DFT results

PBEsol gives a thin film exposing the (100) face of Zr₂PdH₂ (about 8 Å thick, with F for the outermost H) a geometric thickness (center to center of the outermost atoms) of 7.205 Å and a first-neighbor distance from a substitutional site to the film's host atoms of 2.267 Å. r²SCAN predicts that LaAuPt₂ (Cmcm, orthorhombic) has a mass density of 14.37 g/cm3, an average nearest-neighbor distance ⟨dNN⟩ of 2.795 Å, a lattice parameter a of 4.280 Å, a unit-cell edge length b of 11.04 Å, a lattice constant c of 7.101 Å and an average distance from Pt to its 5 nearest neighbors of 2.763 Å. HSE06 gives a Zn substitutional on Cd in Ag₂CdGeS₄ (Pna2₁, orthorhombic) (1 in 4) a substitutional energy of -0.27 eV. HSE06 predicts that BaScAuTe₃ (Cmcm, orthorhombic) has a computed band-gap energy of 0.82 eV. r²SCAN gives Ta substituting for As in Ag3AsO4 (P-43n) (1 in 4) a substitutional energy of -4.59 eV. PBEsol+D3 predicts that AuGaTe₂ (Ibam, orthorhombic) (remark: doubtful: it includes the strain energy of another functional's geometry) has a formation energy of -0.18 eV atom⁻¹. N12-SX gives a (001) film of BaSnCuSe3 (about 9 Å thick (on the ordered crystal's own axes), with Te for the outermost Se) a density of states within about 0.2 eV of the Fermi energy of 0.191 states/eV per atom. r2SCAN+SOC predicts that Mg₃La₃Au₂In (P31m, trigonal) has a density of states within about 0.4 eV of the Fermi energy of 0.681 states/eV per atom. PBEsol gives a Sc substitutional on Cu in triclinic CuWO₄ (1 in 4) (remark: not the ground state) a substitutional energy of -7.99 eV. PET-OMat-S (machine-learned potential) gives the (001) surface of WNi8 (I4/mmm) (3.5 Å film) a γ_surf of 2.47 J m-2. r²SCAN gives the (010) surface of MnPt2Zn8 (Immm) (3.5 Å film) (remark: not the ground state) an E_vac − EF of 4.23 eV. HSE06 gives a neutral native O interstitial in SrMg₂Ti₂O₇ (Imm2, orthorhombic) (24-atom cell) a computed max. energy gap near EF of 3.897 eV and a computed energy gap between occupied and unoccupied states of 3.897 eV. MS-B86bl gives a Hf substitutional on Zr (site 1 of 2) in ZrPdAs (P6₃/mmc, hexagonal) (1 in 16) (remark: doubtful: it includes the strain energy of another functional's geometry) a substitutional energy of 0.53 eV. PBEsol+U gives a Mn substitutional on Ag in LaAgO (P4/nmm, tetragonal) (1 in 8) (remark: doubtful: the moment doesn't fit the electron count, so bands are partly filled on this k-mesh) a net spin magnetic moment per cell of 5.055 μB and a largest local spin magnetic moment μ_spin of 4.595 μB. PBEsol gives a neutral Lu vacancy in Cs2Lu2Bi2S (I4/mmm) (35-atom cell) a density of states within about 0.4 eV of the Fermi energy of 0.311 states/eV per atom. r²SCAN gives a thin film exposing the (110) face of Sr₄RhAg₂ (about 13 Å thick (on the ordered crystal's own axes), with Ba for the outermost Sr) a density of states within about 0.2 eV of the Fermi energy of 0.641 states/eV per atom. HSE03 gives MgO (P6₃mc, hexagonal) a computed band-gap energy of 5.01 eV. In the lab, MgO (Fm-3m) shows a band gap of 7.6 eV. PBEsol predicts that TiSi₃O₈ (Immm, orthorhombic) has a Debye temperature (elastic) of 1025 K. TM gives neutral P on the Ga site (site 3 of 3) in InGa₅P₆ (Pmm2, orthorhombic) (24-atom cell, from the pure elements) (remark: doubtful: it includes the strain energy of another functional's geometry) an E_f of 2.82 eV. LDA gives YSc4 (I4/m) a volume of 23.8 A^3/atom. r2SCAN+D3(BJ)-ATM gives the (110) surface of LiBa2RuO6 (Fm-3m) (5.6 Å film) a total magnetic moment per atom of 0.10 μB/atom. r²SCAN gives a Li substitutional on Cu in YScAgCu (P4mm, tetragonal) (1 in 8) a substitutional energy of 0.77 eV. PBEsol predicts that Sr₂TaTiNi₂As₄ (C222, orthorhombic) has a volume of 19.8 A^3/atom. r²SCAN gives a P substitutional on S (site 2 of 3) in Zn₅S₃Se₂ (R3m, rhombohedral) (11.1% P) (remark: doubtful) a net spin magnetic moment per cell of 0.428 μB and a largest local spin magnetic moment μ_spin of 0.066 μB.